compound  space group  method  calculated E_g [eV]
C4 Mo1 Ti4 V3  R3m  HSE06  0.00
Ir3 Si2  P-3m1  r²SCAN  0.00